compound & symmetry & case & theory & remark & result \\
\hline
KTaO3 & Pm-3m & (100) surface, cubic perovskite structure, 16.0 Å slab, with a stepped cut in a cell of 5.64 × 5.64 Å, for the O atom 0.11 Å below the outermost atom & r2SCAN & may depend on the slab's thickness & Bader effective charge Q -1.12 e; closest O-Ta contact 1.785 Å \\
AlN & F-43m & (111) surface, 20.2 Å slab, with a stepped cut in a cell of 6.18 × 6.18 Å at 60°, on one of the slab's two faces, for the outermost N atom & r2SCAN & may depend on the slab's thickness & Bader effective charge Q -2.36 e; closest N-Al contact 1.781 Å \\